First-principles data

Compound & Space group & Method & Calculated least direct gap [eV] & Calculated band gap with spin-orbit coupling [eV] \\
\hline
Ti$_{4}$Ge(PO$_{4}$)$_{6}$ & R3 & HSE06 & 4.34 & 4.28 \\